- Sr2Pd2Ag(100) surface in P4/mbm, 11.1 Å film: TM vacuum work function 2.44 eV
- LiCaGaN2 in P21/c, Co substituting for Li, 25% Co: BLYP net spin magnetisation per cell 2 Bohr magnetons, largest local magnetic moment (spin contribution) 1.642 Bohr magnetons
- Au6AgIn3 in P21/m, (010) surface, 4.6 Å film: optB86b-vdW computed VBM–CBM gap 0.00 eV
- B11 TiAu in P4/nmm, Ag at the Au position, 1 in 16: MS0 electronic density of states near the Fermi level (within about 0.4 eV) 0.532 states/eV per atom
- Y2RuNi in P4/mmm: PBEsol electronic density of states near the Fermi level (within about 0.4 eV) 0.467 states/eV per atom
- Pt5Se8Te2 in P3m1, neutral Pt vacancy (site 1 of 5), 45-atom cell: rVV10 electronic density of states near the Fermi level (within about 0.4 eV) 0.387 states/eV per atom
- BaPdGe2 in R-3m: HSE06 electronic density of states near the Fermi level (within about 0.4 eV) 0.276 states/eV per atom
- Ta2CSb2 in R-3m, Zr at the Ta position, 1 in 14: r2SCAN+D3(BJ) substitution energy E_sub -0.95 eV
- GeSi11 in Fmm2, In substituting for Si (site 6 of 8), 1 in 33: r²SCAN computed energy gap between occupied and unoccupied states 0.000 eV
- KInGe2O6(001) surface in C2/c, 5.4 Å film: LDA (remark: doubtful: it includes the strain energy of another functional's geometry) surface energy σ 1.16 J/m²
- In3Al3P5Sb in Pm, Ru at the In position (next to 4 P), 1 in 6: HSE06 (remark: doubtful: the moment doesn't fit the electron count, so bands are partly filled on this k-mesh) computed energy gap between occupied and unoccupied states 0.000 eV, net spin magnetisation per cell 1.5 Bohr magnetons, largest local magnetic moment (spin contribution) 0.764 Bohr magnetons
- ScPbIO6 in P312, neutral H interstitial, 27-atom cell: r²SCAN net spin magnetisation per cell 1 Bohr magnetons, largest local magnetic moment (spin contribution) 0.173 Bohr magnetons
- Cr6GaAs in Pm-3, Hg at the Ga position, 1 in 4: r²SCAN substitution energy E_sub 3.06 eV
- BaZn2Bi2 in P-3m1: r2SCAN+SOC electronic density of states near the Fermi level (within about 0.4 eV) 0.107 states/eV per atom
- In3Se4 in C2/m: PBEsol bulk modulus 43 GPa
- Y3Pd2Sn3 in P-62m: MACE-MPA-0 (machine-learned potential) single-crystal elastic constant C44 41.00 GPa, isotropic Poisson ratio (VRH) 0.347, longitudinal wave velocity of the polycrystalline aggregate 3.750 km s⁻¹, polycrystalline transverse sound velocity 1.815 km s⁻¹, Debye temperature Θ_D from the average sound velocity 210.3 K
- Hf8Si in I4/mmm: PBEsol electronic density of states near the Fermi level (within about 0.4 eV) 0.982 states/eV per atom
- BaLa2Co in P-3m1: mBEEF (remark: doubtful: it includes the strain energy of another functional's geometry) enthalpy of formation -0.05 eV atom⁻¹
- La2AsTe in P4/mmm, (110) surface, 6.3 Å film: vdW-DF2 electronic density of states near the Fermi level (within about 0.2 eV) 0.596 states/eV per atom
- SrPtO3(110) surface in Cmcm, 12.2 Å film: r²SCAN electron affinity (EA) 4.15 eV
- ZnInAsSe(11-20) surface in R3m, 12.5 Å film: PBEsol electron affinity (EA) 4.21 eV
- SnSbSe3 in R-3: PET-OMAD-S+D3(BJ) (machine-learned potential) single-crystal elastic constant C44 18.22 GPa, highest zone-center phonon frequency of the computed cell 225.3 cm-1, isotropic Poisson ratio (VRH) 0.320
- Mg2TiGeN4 in Pmn21: LDA computed VBM–CBM gap 2.57 eV
- La4PdNi in P4/mcc, (101) surface, 7.1 Å film: HSE03 computed VBM–CBM gap 0.00 eV